bilayer of GaSe-type GaInS2 (S-In-Ga-S from the bottom) on SnSe2 sliding from AbC AccA to AbC BaaB stacking, sites lettered from the bottom, anions in capitals, strained to a common lattice by DFT-LDA (remark: not checked against measurements) => a-axis lattice constant 3.712 Å, change in the electrostatic potential discontinuity, top-side minus bottom-side vacuum -51.0 mV, switchable 2D polarisation (half the magnitude of the change in vertical dipole per unit area) 0.226 pC/m, sliding barrier out of AbC AccA stacking 19.60 meV per unit cell, sliding energy barrier per unit area out of AbC AccA stacking 1.642 meV Å⁻², E_barrier for interlayer sliding out of AbC BaaB stacking 10.49 meV per unit cell
amorphous oxide with a metal composition of In:Ga:Zn = 3:2:1, O atom (bonded to 1 Ga and 3 Zn; 2.69 Å from the defect) at an O vacancy (charge 0; the missing O was bonded to 1 In, 1 Ga and 2 Zn; nearest metals In at 1.7 Å, Zn at 1.9 Å, Zn at 2.2 Å, Ga at 2.6 Å and In at 3.6 Å) by HSE06 on r²SCAN geometries (remark: such values missed their lab check; a learned potential made the glass; includes a lasting rearrangement of the glass) => electric quadrupole coupling constant C_Q of the O-17 nucleus -2.84 MHz
rearranged form of amorphous HfO2 with F, recoil ejection of HfF from the surface, kick along the outward normal to the group HfF as a whole, which has 2 Hf-O and 3 Hf-F bonds to the surface and whose Hf lies 1.90 Å below the highest atom, 1.19 nm² cell at 0 K by r²SCAN molecular dynamics (remark: not checked against measurements; a learned potential made the glass) => estimated final outward KE of escaped HfF3O following a recoil of 17.19 eV 0.63 eV, estimated final outward KE of escaped HfF3O following a recoil of 17.42 eV 0.82 eV, estimated final outward KE of escaped HfF3O following a recoil of 21.98 eV 3.82 eV, estimated final outward KE of escaped HfF3O following a recoil of 28.36 eV 7.62 eV
Ta (Im-3m), Y on Ta's site at the 1/2⟨111⟩ 71° mixed dislocation, Burgers vector 1/2⟨111⟩, line along ⟨111⟩, glide plane (110), one defect per 8.5 Å of line by GGA-PBEsol (remark: the same calculation in r2SCAN missed its lab check) => defect–dislocation binding energy, positive for attraction 1.09 eV
Ir(111)-(2×2)-O (θ = 1/4, fcc sites), surface Ir atom (bonded to O and 9 Ir, and to C of the adsorbate; 1.0 Å below the adsorbate-free surface's top heavy atom; one of 2 alike) beside intact adsorbed dicobalt hexacarbonyl tert-butylacetylene, coverage 0.98 per nm² by r²SCAN+rVV10 (remark: at best metastable, as a reacted form is lower) => bond length d(Ir-O) 2.05 Å, lower end of the Ir–Ir bond-length range 2.63 Å, d_max(Ir–Ir) 2.95 Å, Ir(surface)-C(adsorbate) bond distance 2.09 Å
cubic rhodium aluminide (Pm-3m, No. 221), in tension along [111], other stresses relaxed by RPBE (remark: past the first instability in r2SCAN) => true stress σ at a tensile strain of 17.5% 18.4 GPa, true stress σ at a tensile strain of 20% 18.7 GPa, true stress σ at a tensile strain of 22.5% 18.8 GPa, true stress σ at a tensile strain of 25% 18.8 GPa, true stress σ at a tensile strain of 27.5% 18.7 GPa, true stress σ at a tensile strain of 30% 18.3 GPa
monoclinic (P21/c) HfO2 with Al on 12.5% of the cation sites and compensating vacancies on 3.12% of the O sites, clamped to the polar phase's (001) plane at -2% biaxial strain, in its own lowest orientation, one quasi-random Hf28Al4O62 cell by GGA-PBEsol (remark: not checked against measurements; a more distorted form of the stress-free polar phase is lower) => relative energy with respect to the ferroelectric Pca2_1 film -78.1 meV per formula unit
single nickel adatom at the B-type step edge, with its triangular microfacet, on osmium (0001) by transition-state theory on r²SCAN+rVV10 (remark: this method missed its lab check on barriers) => hopping rate per path along the step edge, at its foot, at 25 °C 580 s⁻¹, hopping rate per path along the step edge, at its foot, at 100 °C 38000 s⁻¹, hopping rate per path along the step edge, at its foot, at 250 °C 4.5e+06 s⁻¹, hopping rate per path along the step edge, at its foot, at 400 °C 6.4e+07 s⁻¹
reaction Nb(CH3)3Cl2* + H* → Nb(CH3)3Cl* + HCl* on Si-terminated NbSi2(10-12) precovered with 9.8 H per nm², 1.53 nm² cell by optB88-vdW//rev-vdW-DF2 (remark: the same calculation in rev-vdW-DF2 missed its lab check on clean surfaces' barriers; the layer rearranges into a higher form than its reference, and a lower one may exist; the barrier may be too low, as DFT didn't follow the whole path; DFT didn't follow the whole path) => E_act vs. separately adsorbed reactants 1.70 eV
amorphous oxide with a metal composition of In:Ga:Zn = 2:3:1, Zn atom (bonded to 5 O at 1.86 to 2.22 Å), defect-free, quenched sample 7 by LAK on r²SCAN geometries (remark: such values missed their lab check; a learned potential made the glass) => ⁶⁷Zn NQCC (C_Q) -31.8 MHz
HfO2/SiO2 bilayer on (001) silicon, Hf atom (bonded to 5 O at 1.91 to 2.17 Å; 2.5 Å from the defect's centre; at the SiO2/HfO2 interface nearest the channel's upper face) at an O vacancy (charge 0; 0.9 Å into the amorphous SiO2 from the SiO2/HfO2 interface nearest the channel's upper face) in a stack by HSE06 hybrid DFT (remark: one small model of the interface; includes a wider rearrangement of the stack; its carriers may lie in a trap of the stack's own; atoms move off their sites; a lower structure may be missing) => net charge on Hf from ground-state IAO population analysis 1.61 e
rock salt GaN with Li on 16.7% of the cation sites and Nb on 16.7% of the cation sites, stress-free, one quasi-random Ga32Li8Nb8N48 cell by HSE06 on r²SCAN+rVV10 geometries (remark: this method missed its lab check) => calculated band gap (counting any defect levels) 2.20 eV